Calculated properties

C₃Nb₂Ru₂ (C2/m, No. 12), (010) in-plane biaxial strain of -1% by r2SCAN meta-GGA → calculated E_g 0.00 eV
AsAuS₄ (C2/c, No. 15) by HSE06 hybrid DFT → mean first-shell distance at the S site 2.188 Å
C6H18Cr2N12 (R-3), -0.8% uniaxial strain along [1-100] by r2SCAN+rVV10 → maximum local spin moment 2.696 μB, ΔE vs. the undeformed cell 0.043 meV/atom, σ (uniaxial, tension positive) -0.146 GPa
Fe₄Ge (I4/m, No. 87), up-up-down spin configuration by BEEF-vdW → D(E) averaged from about 0.4 eV below to about 0.4 eV above E_F 1.297 states/eV per atom, degree of spin polarisation around E_F -5.25 %, maximum local spin moment 1.915 μB, ΔE vs. the FM-start solution 241.1 meV per Fe atom
BiTe (P6₃/mmc, No. 194) by MS1 → calculated E_g 0.00 eV
ZnHg4S2Se3 (Imm2) by PET-MAD-S 1.6 (machine-learned potential) → E_f -0.36 eV/atom
C4H12CuN2O4 (P21/c) by r2SCAN+D3(BJ) → net spin moment 0.04 μ_B/atom
In₂O₃ (Cmcm, No. 63) by GGA-PBEsol → calculated E_g 0.35 eV [experiment: In2O3 (bixbyite, Ia-3): band gap = 2.9 eV]
Hf₂S₄Te₂V (Cm, No. 8) by HSE03 → calculated E_g 0.00 eV
Al₂As₃Ga₂Sb (P3m1, No. 156) by HISS → K_0 74 GPa
YGa3 (Pm-3m) by HSE06 hybrid DFT → calculated E_g 0.00 eV
WMoSSe3 (P21/m) by GFN1-xTB (tight binding) (remark: doubtful: it relaxed to a cell whose proportions differ from the given one's by over 8%) → m_e* 0.81 m0
CGaNb₂ (R3̄m, No. 166), in the V₂GaC lattice by r2SCAN meta-GGA → mean NN distance 2.214 Å, average Nb-site bond length (3 nearest neighbors) 2.077 Å
CoCr₃ (Pm3̄n, No. 223), -0.8% [001] uniaxial strain by DFT-LDA (remark: doubtful) → atomic volume 10.5 Å³ per atom
MgMnSe2 (P-4m2), +2% biaxial strain in the (001) plane by HSE06 hybrid DFT → hole effective mass (harmonic mean over directions) 0.465 m0, maximum local spin moment 4.497 μB
AlInTe₆Zn₃ (R3, No. 146) by PET-OMat-S (machine-learned potential) → K_0 29 GPa
La2TaNbO8 (C2), +1.6% biaxial strain in the (100) plane, other dimensions held by r2SCAN meta-GGA → m_e* 2.57 m0
AuCuIn₂Ni₂ (Cmmm, No. 65) by r2SCAN meta-GGA → ρ_calc 9.775 g cm⁻³, mean NN distance 2.555 Å, lattice constant a 5.749 Å, b 8.362 Å, cell parameter along the c axis 4.294 Å, average Cu-site bond length (10 nearest neighbors) 2.730 Å
Ag₂AuCsS₂ (C2/c, No. 15) by r2SCAN meta-GGA → average Cs-site bond length (18 nearest neighbors) 4.049 Å
WCrPd6 (Pmm2), on the lattice of WCrNi6 by r2SCAN meta-GGA → D(E) averaged from about 0.4 eV below to about 0.4 eV above E_F 0.552 states/eV per atom, maximum local spin moment 2.677 μB
AlHf₂MgNi₄ (P3̄m1, No. 164), (101̄0) plane strained biaxially by +1%, remaining dimensions unchanged by GGA-PBEsol → D(E) averaged from about 0.2 eV below to about 0.2 eV above E_F 0.636 states/eV per atom, ΔE vs. the undeformed cell 2.818 meV/atom, mean in-plane stress (negative in compression) 3.244 GPa
C₃H₂₀N₄O₁₀ (Fmm2, No. 42), pressurized to 2 GPa by DD-RSH-CAM → calculated E_g 10.07 eV
Sr2SnO4 (P42/ncm), +1.2% biaxial strain in the (001) plane by rigid-ion Morse (force field) → atomic volume 15.2 Å³ per atom
O₄SiTi (Pmmm, No. 47) by GGA-PBEsol → minimum optical phonon frequency ω_min at the Γ point (imaginary modes negative) -128.4 cm⁻¹
AlFeGaSc₄Zn (R3m, No. 160) by MVS → D(E) averaged from about 0.2 eV below to about 0.2 eV above E_F 0.459 states/eV per atom
rutile MgF2 (P42/mnm), +3% biaxial strain in the (110) plane, other dimensions held by GW (G₀W₀@PBEsol) → calculated smallest direct gap 10.98 eV [experiment: unstrained MgF2 (P42/mnm): band gap = 12.0 eV]
BaSrTe₄Tl₄ (P2/m, No. 10) by N12 → m_e* 0.41 m0
BaGd₂Se₃ (C2/m, No. 12), (100) in-plane biaxial strain of +0.8% by HSE06 hybrid DFT → net spin moment 0.00 μ_B/atom
AlFe₇ (I4/mmm, No. 139), (001) plane strained biaxially by +3.6%, remaining dimensions unchanged by DFT-LDA → calculated E_g 0.00 eV
TaPt7 (Fm-3m), on the lattice of TaIr7 by MS2 → calculated E_g 0.00 eV
AlIrLa (P6̄2m, No. 189) by HSE06 hybrid DFT (remark: doubtful: it includes the strain energy of another functional's geometry) → E_f -0.88 eV/atom
La5ZnPb3 (P63/mcm), -1.6% biaxial strain in the (0001) plane by GGA-PBEsol → D(E) averaged from about 0.4 eV below to about 0.4 eV above E_F 1.136 states/eV per atom, ΔE vs. the undeformed cell 6.600 meV/atom, mean in-plane stress (negative in compression) -2.060 GPa